{"compound": "211 MAX phase Nb2AlC", "system": "Pd dopant on an Al site (Pd_Al), sublattice concentration 1/8", "method": "DFT-PBEsol", "N(E) within ~0.4 eV of EF [states/eV per atom]": 0.435}